First-principles data

rVV10 run on monoclinic WMoS2Te2 (Pm, monoclinic), As-on-Te substitution (As_Te) (site 2 of 4), 1 of 8 replaced finished: calculated electronic gap between occupied and empty levels = 0.000 eV
PBEsol run on hexagonal TiNbGe (P-62m, hexagonal) finished: C33 = 245.5 GPa, C44 = 103.0 GPa, Hill-averaged Poisson ratio = 0.290, polycrystalline longitudinal elastic wave velocity vl = 6.236 km s⁻¹, speed of sound (shear waves, polycrystal) = 3.393 km s⁻¹, ΘD (elastic) = 446.5 K
OFR2 run on monoclinic Cd4Pt4Si3Ge (Pm, monoclinic) finished: calculated E_gap = 0.00 eV
r²SCAN run on tetragonal K2CaMgAs2 (P-4m2, tetragonal), Si-on-As substitution (Si_As), 1 of 8 replaced finished: net μ_spin per cell = 1 Bohr magnetons
r²SCAN run on orthorhombic Au5Cu6Zn(0 0 1) (Immm, orthorhombic), t_film = 5.9 Å (remark: doubtful) finished: workfunction = 4.95 eV
HSE12s run on tetragonal BeZnSnGeP4 (I-4, tetragonal) finished: V/N = 19.9 Å3/atom
PBEsol run on tetragonal Ta4MoC4(1 0 0) (I4/m, tetragonal), t_film = 3.5 Å finished: workfunction = 4.09 eV
r2SCAN+D3(BJ) run on monoclinic AsP5 (Cm, monoclinic), nanosheet, 1-layer-thick film (remark: doubtful) finished: conduction band minimum below the vacuum level = 4.13 eV